First-principles data

Hf4CrN3 (P63/mmc, #194), C_N (site 2 of 2), with 5.56% carbon by HSE06 => total magnetization of the cell 18 μ_B, maximum local spin moment 3.439 μ_B
ScPbIO6 (P312, #149), (11-20)-oriented surface, 10.7 Å thin film by LDA => electron affinity (EA) 5.25 eV